KZnB3O6 (P-1) by r2SCAN → high-frequency relative permittivity 2.47, ε0 − ε∞ 2.81, RI 1.57, birefringence magnitude 0.122, normal-incidence reflectivity from ε∞ 0.049, αe 10.6 Å³ per formula unit
monoclinic SrAg₂SiSe₂S₂ (C2, #5) by HSE06 → high-frequency relative permittivity 5.84, RI 2.42, birefringence magnitude 0.224, normal-incidence reflectivity from ε∞ 0.172, αe 27.8 Å³ per formula unit
Ca3CoNb2O9 (P21/c) by HSE06 → high-frequency relative permittivity 4.38, RI 2.09, birefringence magnitude 0.022, normal-incidence reflectivity from ε∞ 0.125, αe 22.7 Å³ per formula unit
tetragonal Ca₂ZnGe₂O₇ (P4̄2₁m, #113) by HSE06 → high-frequency relative permittivity 2.98, RI 1.73, birefringence magnitude 0.010, normal-incidence reflectivity from ε∞ 0.071, αe 15.5 Å³ per formula unit
orthorhombic CaAl₂Se₂S₂ (Cccm, #66) by HSE06 → high-frequency relative permittivity 4.81, RI 2.19, birefringence magnitude 0.180, normal-incidence reflectivity from ε∞ 0.139, αe 22.2 Å³ per formula unit
orthorhombic CuMgVO₄ (Cmcm, #63) by HSE06 → high-frequency relative permittivity 4.46, RI 2.11, birefringence magnitude 0.417, normal-incidence reflectivity from ε∞ 0.128, αe 9.82 Å³ per formula unit
sulvanite-type copper vanadium telluride (P4̄3m, #215) by r2SCAN and r2SCAN+rVV10 → high-frequency relative permittivity 10.7, ε0 − ε∞ 0.77, RI 3.27, birefringence magnitude 0.000, normal-incidence reflectivity from ε∞ 0.282, αe 36.4 Å³ per formula unit
monoclinic CaLaMnNbO₆ (Pc, #7) by r2SCAN+U and HSE06 → high-frequency relative permittivity 4.47, ε0 − ε∞ 28.2, RI 2.11, birefringence magnitude 0.027, normal-incidence reflectivity from ε∞ 0.128, αe 16.4 Å³ per formula unit